DFT results

1. one NH3 molecule on suspended monolayer 1H-MoS2 with a vacancy of one Mo atom and all six S atoms bonded to it, at the maximum of the minimum-energy path through the sheet: RPBE-D3(0) on r²SCAN+rVV10 geometries (remark: the gas bonds to the opening on its way, and may stay there; the molecule can also react with the sheet) largest counter-aligned local moment, magnitude within its PAW sphere 0.32 μB, largest local magnetic moment (magnitude, within the PAW sphere) 0.41 μB
2. Ti(CH3)Cl3* + Al* -> Ti(CH3)Cl2* + AlCl* step on the Al-terminated Al3Ti(110) slab: r²SCAN+rVV10//rev-vdW-DF2 (remark: this method puts whole depositions too far uphill; may include the slab's own magnetism) energy change of the surface reaction, each species adsorbed on its own -0.05 eV
3. Hf solute atom at the Σ9 (114) symmetric tilt grain boundary about the [1-10] axis in body-centred cubic Mo, replacing Mo at the most compressed boundary site, coverage of one solute atom per 0.84 nm²: r2SCAN meta-GGA (remark: this method missed its lab check) solute segregation energy, referenced to a substitutional site in bulk Mo (negative values favour segregation) 0.81 eV
4. BN in F-43m, N knock-on, E_recoil = 29.7 eV, single run, T = 0 K, N = 184 atoms, CN = 4 (B), PKA direction [1 0.08 0.09], 55° off the PKA→B bond vector, impact parameter b = 0.5 Å to N 3.6 Å ahead: PBEsol on r²SCAN geometries (remark: not checked against measurements) excess energy of the relaxed damaged cell over the undamaged cell 14.84 eV
5. gallium zinc oxide (amorphous, 1 Ga per 1 Zn), O atom (bonded to 1 Ga and 2 Zn; 3.54 Å from the defect) at interstitial H (charge -1; as H on metal; nearest metals Zn at 1.7 Å, Zn at 1.8 Å, Ga at 3.0 Å, Ga at 3.1 Å and Ga at 3.1 Å): HSE06 on r²SCAN geometries (remark: such values missed their lab check; a learned potential made the glass; usually not the lowest form at this charge) C_Q (e²qQ/h) of ¹⁷O 5.74 MHz
6. Rh(acac)(cod) adsorbed on Rh(211) precovered with 7.3 CO per nm², 1.78 nm² cell, acac: acetylacetonate, cod: 1,5-cyclooctadiene: r²SCAN+rVV10//rev-vdW-DF2 (remark: the same calculation in rev-vdW-DF2 missed its lab check on clean surfaces; the slab's lower magnetic state isn't used) E_ad (negative = bound) -2.67 eV, adsorption energy difference from the bare surface (positive if weaker) 1.59 eV
7. ordered In0.125Al0.875N in Cm, Mn_i defect, ordered alloy: r²SCAN with HSE06 band edges (remark: a lower state may be missing; less sure for a partly filled d or f shell; a charge may not be stable; an unsure finite-size correction; the host's gap may be too narrow) (4+/3+) defect level above the top of the valence band 0.26 eV, (4+/3+) defect level below the bottom of the conduction band 4.27 eV
8. SiH2C(CH3)(NCH3)2(ads) → SiHC(CH3)(NCH3)2(ads) + H(ads) on NiSi(010) (Ni/Si termination, b < a < c): rev-vdW-DF2 (remark: not checked against measurements) energy change of the surface reaction, each species adsorbed on its own -0.03 eV
9. ZB GaAs, Zn_Ga–V_As complex, spin state with total moment 0 μB for defect charge 0 and 1 μB for defect charge -1, metastable form of the defect at charge 0: r2SCAN meta-GGA (remark: one charge is never the lowest (negative U); such barriers missed their lab check, and real ones can be far lower) electron capture barrier E_b (classical, CCD, initial charge state q = 0) 0.06 eV, non-radiative electron-capture barrier by Marcus theory, starting from charge state 0 0.04 eV
10. β-Si3N4(0001) with 6.0 NH2 and 6.0 NH per nm², band of the twist of NH2 bonded to Hf and Si (mixed with the wag of NH2 bonded to Hf and Si; the higher in wavenumber of 2 such; one mode per cell) at the reacting site after the step N-HfCl2(NH2)* + NH3 → N-HfCl(NH2)2* + HCl (earlier: HfCl4 binds at N-H and loses Cl as HCl, then NH3 replaces the grafted group's Cl with NH2, releasing HCl), 1.5 nm² cell: DFT (PBEsol) (remark: such values missed their lab check in r2SCAN+rVV10; the product may have lower forms) harmonic vibrational frequency 1048 cm⁻¹
11. α-cristobalite SiO2(101) with 4.9 single silanols per nm², O atom (in C12H21O5Ti; bonded to O and C; one of 2 alike) of the adsorbed product of the step O-Ti(C5Me5)(OMe)2* + O3 → O-Ti(OMe)2(C5Me5O3)* (earlier: Ti(C5Me5)(OMe)3 binds at O-H and loses OMe as MeOH), coverage 0.61 per nm²: r²SCAN ΔSCF on r²SCAN+rVV10 geometries (remark: not checked against measurements; the product may have lower forms; less sure, as electrons probably drifted into a level that the hole pulls down) ΔBE(O 1s) vs. O bonded to O in O3(g) -2.94 eV, final-state relaxation contribution to the O 1s chemical shift referenced to O bonded to O in the free O3 molecule -1.93 eV
12. amorphous 2:3:1 indium-gallium-zinc oxide, Zn atom (bonded to 4 O; 2.89 Å from the defect) at interstitial H (charge -1; as H on metal; nearest metals Zn at 1.7 Å, Ga at 2.0 Å, In at 2.2 Å, In at 2.3 Å and Zn at 2.9 Å): r2SCAN meta-GGA (remark: such values missed their lab check; a learned potential made the glass; usually not the lowest form at this charge) electric quadrupole interaction constant C_Q(⁶⁷Zn) 22.2 MHz, EFG asymmetry parameter η 0.75